Simulation summary

With r2SCAN+rVV10, we obtain for an adsorbed Au atom on an isolated MoS2 monolayer (2H polytype) with both in-plane lattice constants expanded by 4% (remark: not checked against measurements) a zero-charge defect formation energy, bulk fcc gold reservoir of 2.74 eV.
With r2SCAN+rVV10, we obtain for Co on S's site in free-standing monolayer 2H-WS2 (remark: a lower bound, as the guest's own compounds aren't counted; not checked against measurements) a defect formation energy in the neutral charge state, W-rich limit, hcp Co reference of 3.03 eV and a defect formation energy in the neutral charge state, S-rich limit, hcp Co reference of 4.30 eV.
With r2SCAN+rVV10, we obtain for As-for-Se substitution in a freestanding 1T-phase PtSe2 monolayer (remark: not checked against measurements) a formation energy of the neutral defect relative to solid As and solid Se of 1.05 eV.
Calculations on 2O_Se (adjacent sites, opposite Se planes) in freestanding 1L 2H-WSe2 with rev-vdW-DF2 (remark: a lower bound, as the guest's own compounds aren't counted; not checked against measurements) yield a neutral-state formation energy, W-rich, relative to O2 gas for O of -5.34 eV and a neutral-state formation energy, Se-rich, relative to O2 gas for O of -3.86 eV.
Calculations on Mo-site Ti paired with a neighbouring Se vacancy in free-standing ML 2H-MoSe2 with rev-vdW-DF2 (remark: a lower bound, as the guest's own compounds aren't counted; not checked against measurements) yield a defect formation energy in the neutral charge state, Mo-rich limit, hcp Ti reference of 1.20 eV and a defect formation energy in the neutral charge state, Se-rich limit, hcp Ti reference of 0.28 eV.
With rev-vdW-DF2, we obtain for OH on Te's site in free-standing monolayer 2H-MoTe2 (remark: the same atoms are lower as another defect; a lower bound, as the guest's own compounds aren't counted; not checked against measurements) a neutral-defect formation energy (molybdenum-rich, O from gaseous O2, H from gaseous H2) of -1.33 eV and a neutral-defect formation energy (tellurium-rich, O from gaseous O2, H from gaseous H2) of -1.07 eV.
With r2SCAN+rVV10, we obtain for h-BN (monolayer, free-standing), defect: Cd_B (remark: depends on the cell's size; not checked against measurements) a formation energy when neutral (from hcp Cd and α-B) of 8.45 eV.
Calculations on substitutional CH at the Se site in a freestanding InSe monolayer with HSE06 (remark: a lower bound, as the guest's own compounds aren't counted; not checked against measurements) yield a ΔHf of the neutral defect, In-rich, C referenced to graphite and H to H2 gas of 2.50 eV and a ΔHf of the neutral defect, Se-rich, C referenced to graphite and H to H2 gas of 3.79 eV.
Calculations on Te_i (within the layer) in free-standing single-layer GaTe with rev-vdW-DF2 (remark: the same atoms are lower as another defect; not checked against measurements) yield an E_f(q = 0), referenced to bulk Te of 1.29 eV, a formation energy in charge state 0 with the chemical potentials at the Ga-rich limit of 1.87 eV and a formation energy in charge state 0 with the chemical potentials at the Te-rich limit of 1.29 eV.
Calculations on N-for-S substitution in a freestanding 1T-phase SnS2 monolayer with r2SCAN+rVV10 (remark: not checked against measurements) yield an E_f (q = 0) relative to N2 gas and α-S of 2.72 eV.
With rev-vdW-DF2, we obtain for Nb on Mo's site in free-standing monolayer MoSSe (Janus 2H) (remark: not checked against measurements) a formation energy of the neutral defect, referenced to bcc Nb and bcc Mo of -0.29 eV.
Calculations on antimony atom replacing tin in a free-standing SnO monolayer with HSE06 (remark: a lower bound, as the guest's own compounds aren't counted; not checked against measurements) yield an uncharged-defect formation energy (Sn-rich, μ_Sb from solid Sb) of 1.75 eV and an uncharged-defect formation energy (O-rich, μ_Sb from solid Sb) of -0.60 eV.